With MACE-MPA-0 (machine-learned potential), we obtain for PdCuLi$_2$K$_2$S$_4$ in Cm a Voigt–Reuss–Hill shear modulus of 9.71 GPa, a VRH Young's modulus of 25.38 GPa, an isotropic Poisson ratio (VRH) of 0.306, a polycrystalline longitudinal sound velocity of 3.461 km s⁻¹, a transverse wave speed c$_T$ in a polycrystalline solid of 1.829 km s⁻¹ and a Debye temperature from elastic constants of 216.2 K. With SevenNet-l3i5 (machine-learned potential), we obtain for PbSr$_4$Te$_5$ in I4/mmm a Voigt–Reuss–Hill shear modulus of 15.74 GPa, a VRH Young's modulus of 40.57 GPa, a second-order elastic constant C$_{11}$ of 52.08 GPa, a second-order elastic constant C$_{12}$ of 29.98 GPa, a second-order elastic constant C$_{13}$ of 13.44 GPa and a second-order elastic constant C$_{33}$ of 69.58 GPa. Calculations on PbSnInMg in P4mm with SevenNet-l3i5 (machine-learned potential) (remark: doubtful: it relaxed to a cell whose proportions differ from the given one's by over 8%) yield a Voigt–Reuss–Hill shear modulus of 2.99 GPa, a VRH Young's modulus of 8.75 GPa, a second-order elastic constant C$_{11}$ of 44.62 GPa, a second-order elastic constant C$_{12}$ of 37.09 GPa, a second-order elastic constant C$_{13}$ of 36.53 GPa and a second-order elastic constant C$_{33}$ of 42.63 GPa. With PET-MAD-S 1.6 (machine-learned potential), we obtain for Ti$_2$SiN in R$\bar{3}$m a Voigt–Reuss–Hill shear modulus of 98.80 GPa, a VRH Young's modulus of 245.8 GPa, a second-order elastic constant C$_{11}$ of 257.5 GPa, a second-order elastic constant C$_{12}$ of 71.63 GPa, a second-order elastic constant C$_{13}$ of 120.8 GPa and a second-order elastic constant C$_{33}$ of 325.8 GPa. With PET-OMat-S (machine-learned potential), we obtain for Ag$_2$LuMg in P4/mmm a Voigt–Reuss–Hill shear modulus of 23.10 GPa, a VRH Young's modulus of 61.47 GPa, a second-order elastic constant C$_{11}$ of 73.48 GPa, a second-order elastic constant C$_{12}$ of 48.19 GPa, a second-order elastic constant C$_{13}$ of 55.56 GPa and a second-order elastic constant C$_{33}$ of 81.85 GPa. With PET-OMat-S (machine-learned potential), we obtain for TaV2MoO6 in R3 (remark: doubtful: it relaxed to a cell whose proportions differ from the given one's by over 8%) a Voigt–Reuss–Hill shear modulus of 66.93 GPa, a VRH Young's modulus of 174.4 GPa, a second-order elastic constant C$_{11}$ of 241.5 GPa, a second-order elastic constant C$_{12}$ of 116.7 GPa, a second-order elastic constant C$_{13}$ of 106.9 GPa and a second-order elastic constant C$_{33}$ of 192.9 GPa. Calculations on Co$_2$B$_3$ in P6$_3$/mmc with PET-OMat-S (machine-learned potential) yield a Voigt–Reuss–Hill shear modulus of 131.9 GPa, a VRH Young's modulus of 338.7 GPa, a second-order elastic constant C$_{11}$ of 353.5 GPa, a second-order elastic constant C$_{12}$ of 200.2 GPa, a second-order elastic constant C$_{13}$ of 186.0 GPa and a second-order elastic constant C$_{33}$ of 521.6 GPa. Calculations on Ta6Pd7 in R-3m with EAM (force field) yield a Voigt–Reuss–Hill shear modulus of 47.16 GPa, a VRH Young's modulus of 131.3 GPa, a second-order elastic constant C$_{11}$ of 284.1 GPa, a second-order elastic constant C$_{12}$ of 169.9 GPa, a second-order elastic constant C$_{13}$ of 158.1 GPa and a second-order elastic constant C$_{33}$ of 279.6 GPa. Calculations on MnWP2 in P63/mmc with SevenNet-0 (machine-learned potential) yield a Voigt–Reuss–Hill shear modulus of 34.88 GPa, a VRH Young's modulus of 98.25 GPa, a second-order elastic constant C$_{11}$ of 162.3 GPa, a second-order elastic constant C$_{12}$ of 152.6 GPa, a second-order elastic constant C$_{13}$ of 197.4 GPa and a second-order elastic constant C$_{33}$ of 445.6 GPa. Calculations on Co$_5$Rh$_4$ in I4/mmm with PET-OMat-S (machine-learned potential) yield a Voigt–Reuss–Hill shear modulus of 95.17 GPa, a VRH Young's modulus of 220.7 GPa, a second-order elastic constant C$_{11}$ of 262.4 GPa, a second-order elastic constant C$_{12}$ of -8.05 GPa, a second-order elastic constant C$_{13}$ of 71.12 GPa and a second-order elastic constant C$_{33}$ of 179.5 GPa. With PET-OMat-S (machine-learned potential), we obtain for ordered InP$_{0.4}$As$_{0.6}$ in I$\bar{4}$m2 a Voigt–Reuss–Hill shear modulus of 28.06 GPa, a VRH Young's modulus of 71.34 GPa, a second-order elastic constant C$_{11}$ of 95.67 GPa, a second-order elastic constant C$_{12}$ of 20.45 GPa, a second-order elastic constant C$_{13}$ of 39.73 GPa and a second-order elastic constant C$_{33}$ of 76.27 GPa. Calculations on Al$_7$Ni$_5$ in Amm2 with EAM (force field) (remark: doubtful: it relaxed to a cell whose proportions differ from the given one's by over 8%) yield a Voigt–Reuss–Hill shear modulus of 29.71 GPa, a VRH Young's modulus of 79.09 GPa, an isotropic Poisson ratio (VRH) of 0.331, a polycrystalline longitudinal sound velocity of 5.046 km s⁻¹, a transverse wave speed c$_T$ in a polycrystalline solid of 2.536 km s⁻¹ and a Debye temperature from elastic constants of 347.6 K.